At the r2SCAN level, W₃RhB₃ (space group Cmcm) shows a calculated band gap with spin-orbit coupling of 0.00 eV.